reaction Al(CH3)2Cl* → Al(CH3)2* + Cl* on Al-terminated RuAl(100) precovered with 1.9 chd per nm², 1.61 nm² cell, chd: 1,3-cyclohexadiene by rev-vdW-DF2 => d$_{TS}$(Al-Cl), breaking bond 3.53 Å, TS imaginary mode frequency with a frozen slab (absolute value) 19 cm-1, q$_{Bader}$(ads) at the TS -0.41 e, ZPE correction to E$_a$,fwd -0.02 eV